DFT results

| Crystal | Space group | System | Functional | Remark | Ionization potential [eV] |
|---|---|---|---|---|---|
| Ta2SnO6 | C2/m | (010) surface, 7.7 Å film | HISS | - | 6.53 |
| MgZn₂Te₃ (magnesium zinc telluride) | C222₁, no. 20 | (110) surface plane, 5.9 Å slab | HLE16 | - | 7.06 |
| GaBr2 | - | (001) film, about 10 Å thick | HSE06 | - | 7.27 |
| CuGePSe(112̄0) surface | R3m, no. 160 | 13.4 Å slab | HSE06 | - | 5.10 |
| BaGaAlTe4 | P4/nbm | (100) surface, 12.6 Å film | LDA | - | 5.45 |
| Ag3AsS4 | Pmn21 | (100) surface, 3.9 Å film | HISS | - | 6.47 |
| ScBr₃ (scandium bromide) | - | selenium substituting for bromine in a sheet, dopant: Se, 4.17% | sX-LDA | - | 7.61 |
| PbAgSeF(101) surface | P4/nmm, no. 129 | 11.2 Å slab | MS1 | - | 5.05 |
| Cd4HgS4Te | Cm | (010) surface, 8.4 Å film | r2SCAN+rVV10 | - | 5.92 |
| LaScO₃ (lanthanum scandium oxide) | P6̄m2, no. 187 | (112̄0) surface plane, 14.8 Å slab | mBEEF | - | 5.26 |
| Cs2MnCl6 | Fm-3m | (110) surface, 7.2 Å film | PBEsol | - | 6.78 |
| BaCuAs | I41md | (110) surface, 9.4 Å film | r2SCAN | - | 3.24 |
| SrCuCo₂F₈ (strontium copper cobalt fluoride) | Cmmm, no. 65 | (010) surface plane, 7.2 Å slab | HSE06 | - | 7.10 |
| K₂BC₃N₃(010) surface | Fdd2, no. 43 | 6.6 Å slab | HSE06 | - | 4.17 |
| Pt3TeS2Se3 | Cm | sheet, 2 layers | r2SCAN | doubtful | 4.98 |
| CaZrO3 | Cmcm | (010) surface, 10.3 Å film | HISS | - | 4.42 |
| GeSiO₄(001) surface | P4̄2₁m, no. 113 | 11.2 Å slab | LDA | - | 6.65 |
| MgHgI₂ (magnesium mercury iodide) | - | (112̄0) slab, about 8 Å thick, orientation given in the ordered crystal's axes, with chlorine in place of the outermost iodine | HSE06+D3(BJ) | - | 5.38 |
| Ba₂CN₂Br₂(010) surface | C2/m, no. 12 | 9.2 Å slab | LDA | - | 4.88 |
| Ga₂Al₃P₅ (gallium aluminum phosphide) | C2, no. 5 | (100) surface plane, 4.3 Å slab | PBEsol | - | 5.59 |
| LiTiSi2O6 | C2/c | (001) surface, 7.4 Å film | r2SCAN+D3(BJ) | - | 4.70 |
| SrHN(100) surface | Cmcm, no. 63 | 12.9 Å slab | HISS | - | 3.10 |
| GaAl₄N₅ (gallium aluminum nitride) | I4̄, no. 82 | (100) surface plane, 13.9 Å slab | r2SCAN | - | 5.87 |
| Pt₂SSe₂Te | P2₁, no. 4 | two-dimensional crystal, 4-layer-thick film | HSE06 | doubtful | 6.17 |